Formula	Symmetry	System	Theory	Remark	Result
Ca₂PtO₄ (calcium platinum oxide)	Cmmm	-	GW (G0W0 from r²SCAN)	-	calculated largest energy gap near the Fermi level 3.341 eV; calculated energy gap between occupied and unoccupied states 3.341 eV
CaP₄ (calcium phosphide)	P2₁/c	(010) face, 12.9 Å film	r2SCAN	-	calculated Eg 0.89 eV
La3Bi2S	P-3m1	(11-20) surface, 6.7 Å film	r2SCAN	-	near-Fermi-level density of states (DOS, window half-width ≈ 0.2 eV) 0.405 states/eV per atom
Bi₅SbS₃Te₆	-	neutral sulfur vacancy (V_S) (site 2 of 3) in a sheet, 30-atom cell	HSE06	doubtful: the cells may differ in a second way, such as a distortion that only some of them made, so their differences needn't come from the stated change	IP 5.31 eV
Li₂CaZrAs₄ (lithium calcium zirconium arsenide)	P4mm	neutral zirconium vacancy (V_Zr), 32-atom cell	PBEsol	-	near-Fermi-level density of states (DOS, window half-width ≈ 0.4 eV) 0.437 states/eV per atom
GaAl6P6As	R3m	neutral As-on-P antisite (site 6 of 6), 42-atom cell, from the pure elements	optB86b-vdW	doubtful: it includes the strain energy of another functional's geometry	defect formation enthalpy ΔHf 0.38 eV
lithium oxide (Li₂O)	Fm-3m	manganese on the lithium site (Mn_Li), 1 in 32	MS1	doubtful	net magnetic moment of the simulation cell (spin only) 4.023 μB
Ge₂ZrF₈	C2/m	two-dimensional structure, 2 layers	r²SCAN+rVV10	doubtful	hole effective mass (harmonic mean over directions) 1.610 m_0
intermetallic Ti₂In₅	P4/mbm	thallium on the indium site (Tl_In) (site 1 of 2), 1 in 20	r2SCAN	-	length of lattice vector a 10.04 Å; c 2.993 Å; ⟨dNN⟩ (dopant site, 10-fold coordination) 2.997 Å; volumetric strain based on volume per atom 0.323 %
Mg5TiIr6	-	(001) film, about 13 Å thick ({110} on the underlying cubic axes), with Cd for the outermost Mg	SOGGA	-	near-Fermi-level density of states (DOS, window half-width ≈ 0.2 eV) 0.531 states/eV per atom
Pt₄Ni₃PdGe₄ (platinum nickel palladium germanide)	I-42m	-	PET-OMat-S (machine-learned potential)	-	incompressibility 177 GPa
NpS	Fm-3m	(001) surface, 10.8 Å film	MACE-MPA-0 (machine-learned potential)	-	surface energy 0.84 J/m2
TlIrCrO₆ (thallium iridium chromium oxide)	P312	neutral fluorine interstitial (Fᵢ), 27-atom cell, from the pure elements	PBEsol	-	defect formation enthalpy ΔHf 0.34 eV
B2PAs	I-42d	(110) surface, 11.5 Å film	PBEsol	-	surface energy 1.94 J/m2
MnFe3Ni2	P4mm	(110) surface, 8.0 Å film	r2SCAN	doubtful: this method may have relaxed the cell to another structure than the given one	work function Φ 4.52 eV
silicon diarsenide (SiAs₂)	-	neutral silicon vacancy (V_Si) (site 1 of 2) in a sheet, 48-atom cell	HSE06	-	calculated largest energy gap near the Fermi level 0.735 eV; calculated energy gap between occupied and unoccupied states 0.672 eV